Simulation summary

Mo at the Σ9 (221)[1-10] symmetric tilt grain boundary in fcc Rh (substituting for Rh, 1.15 solute atoms per nm²) was studied in r2SCAN, where its smallest distance between an molybdenum atom and any rhodium atom equals 2.62 Å, its QTAIM (Bader) atomic charge of the Mo solute equals 1.10 e and its extra boundary-normal displacement of the grains compared with the clean boundary (positive = expansion) equals 0.01 Å.